First-principles data

With rev-vdW-DF2, we obtain for BH3 adsorbed on Rh(211) precovered with 5.6 Cl per nm² (1.07 nm² cell) (remark: this method missed its lab check on clean surfaces) an energy of adsorption (negative = exothermic) of -1.94 eV and a coverage-induced change in adsorption energy from the clean surface (positive if weaker) of 0.80 eV. With RPBE//rev-vdW-DF2, we obtain for MoCp(CO)2(NO) adsorbed on Mo(110) precovered with 4.6 O per nm² (1.75 nm² cell) (remark: the same calculation in rev-vdW-DF2 missed its lab check on clean surfaces) an energy of adsorption (negative = exothermic) of -3.28 eV. With optB88-vdW//rev-vdW-DF2, we obtain for Ru(CH2CHCH2)2(cod) adsorbed on Ru(0001) precovered with 10.1 H per nm² (1.59 nm² cell, cod: 1,5-cyclooctadiene) (remark: the same calculation in rev-vdW-DF2 missed its lab check on clean surfaces; the search may have missed a lower arrangement of the layer) an energy of adsorption (negative = exothermic) of -1.33 eV.